Calculated properties

Calculations on NbRu3Si2 (P4/mmm, #123) with rev-vdW-DF2 (remark: doubtful: it includes the strain energy of another functional's geometry) yield a formation energy from the elements of -0.48 eV per atom.